Computed values

Crystal & Symmetry & Case & Method & Remark & E_vac − EF [eV] & lab value \\
\hline
FeNiSe2 & P-3m1 & (11-20) surface, 5.4 Å film & optB86b-vdW & doubtful & 5.0 & - \\
orthorhombic platinum digermanide(010) surface & Pnnm & film 6.3 angstroms in thickness & GGA-PBE & - & 4.6 & - \\
hexagonal Sn2CGe(10-10) surface & P63mc & film 13.5 angstroms in thickness & GGA-PBEsol & - & 4.6 & - \\
tetragonal Ga2AlAsSb2(100) surface & I-4m2 & film 8.0 angstroms in thickness & GGA-PBEsol & - & 4.5 & - \\
cuprostibite (dicopper antimonide) & - & (100)-oriented surface, film 5.9 angstroms in thickness & GGA-PBEsol & - & 4.6 & - \\
PdPtSi2 & Pmn21 & (100) surface, 3.6 Å film & r²SCAN & - & 5.1 & - \\
rhombohedral MnCoS2(11-20) surface & R-3m & film 5.3 angstroms in thickness & GGA-PBE & - & 4.3 & - \\
rhombohedral yttrium monochloride & R-3m & two-dimensional (2D) nanosheet, number of layers: 1 & LDA & - & 5.1 & - \\
Ti2NbAl3 & P-3m1 & (10-10) surface, 3.9 Å film & GGA-PBEsol & - & 4.1 & - \\
Zr2Fe & I4/mcm & (101) surface, 6.3 Å film & GGA-PBEsol & - & 3.9 & - \\
1T-titanium(IV) selenide & - & two-dimensional (2D) nanosheet, number of layers: 1 & optB86b-vdW & - & 5.4 & - \\
WSe2 & - & V substituting for W in a sheet, 1 in 12 & GGA-PBEsol & - & 5.3 & - \\
TaSn2Se6 & - & two-dimensional (2D) nanosheet & GGA-PBE & - & 5.2 & - \\
orthorhombic TiNiGeSi(100) surface & Pmn21 & film 7.7 angstroms in thickness & LDA & - & 4.5 & - \\
MoAl12 & Im-3 & (001) surface, 7.6 Å film & LDA & - & 4.2 & - \\
rhombohedral NiCoSi4(11-20) surface & R-3m & film 3.8 angstroms in thickness & GGA-PBE & - & 4.6 & - \\
tetragonal CuAl4(001) surface & I4/m & film 5.9 angstroms in thickness & GGA-PBEsol & - & 4.5 & - \\
orthorhombic MgCdZn2O4(010) surface & Amm2 & film 12.0 angstroms in thickness & GGA-PBE & - & 5.4 & - \\
ZrTiPt2Si2 & Pmn21 & (100) surface, 5.8 Å film & GGA-PBE & - & 4.4 & - \\
orthorhombic CoCuGe2(100) surface & Pmn21 & film 3.5 angstroms in thickness & vdW-DF2 & - & 4.8 & - \\
hexagonal La2Sn(10-10) surface & P63/mmc & film 14.7 angstroms in thickness & GGA-PBE & - & 3.2 & - \\
rhombohedral elemental bismuth(10-11) surface & R-3m & film 18.6 angstroms in thickness & GGA-PBEsol & - & 4.3 & Bi (rhombohedral, R-3m): work function 4.34 eV \\
Nb2W2Mo & C2/m & (100) surface, 19.7 Å film & GGA-PBE & - & 4.2 & - \\
tetragonal ThBiSe(101) surface & P4/nmm & film 11.6 angstroms in thickness & r²SCAN & - & 3.9 & - \\
SrGaAl & - & (11-20)-cut slab, around 11 Å in thickness & AM05 & - & 3.2 & - \\
B2 CoGa & Pm-3m & (110) surface, 12.2 Å film & GGA-PBEsol & - & 4.9 & - \\
In & - & (111) film, about 9 Å thick, with Sb for the outermost In & r²SCAN & doubtful & 4.1 & - \\
monoclinic W2Mo5(110) surface & C2/m & film 4.3 angstroms in thickness & GGA-PBE & - & 4.3 & - \\
cubic nickel monoxide(001) surface & Fm-3m & film 4.1 angstroms in thickness & GGA-PBE & not the ground state & 4.1 & NiO (Fm-3m): work function 6.3 eV (photoemission spectroscopy) \\
MoSeTe & P63mc & sheet, 5 layers & GGA-PBE & doubtful & 5.4 & - \\
orthorhombic TiTaSi4(110) surface & F222 & film 8.3 angstroms in thickness & GGA-PBEsol & - & 4.3 & - \\
rhombohedral Pt2Bi3Sb(0001) surface & R-3 & film 11.9 angstroms in thickness & r²SCAN & - & 4.2 & - \\